Computed values

Within SevenNet-0 (machine-learned potential), Ni2FeMn [P4/mmm] is found to have a bulk modulus B of 102 GPa.
Within PET-MAD-S 1.6 (machine-learned potential), HgCdTe2 [P-4m2] is found to have a bulk modulus B of 38 GPa.